DFT results

conversion of adsorbed NH3 and adsorbed chlorine into adsorbed NH2 and adsorbed HCl on Mo(110) | RPBE//rev-vdW-DF2 (remark: not checked against measurements) | ΔE_rxn (species adsorbed separately): 1.62 eV
clean Ru(0001) surface, reaction CF3C2H4SH → C3H4F3S* + H* (by S-H scission), surface cell area 1.01 nm² | optB88-vdW//r2SCAN+rVV10 (remark: not checked against measurements) | reaction energy with the products still adsorbed, referenced to the separated reactants: -2.82 eV